DFT results

DFT (r2SCAN) predicts that a ScTaO4(100) slab [Cmmm] (13.3 Å thick) has an ionization energy of 7.01 eV.

MS2 gives an α-GeTe(11-20) slab (10.6 Å thick) an ionization energy of 5.00 eV.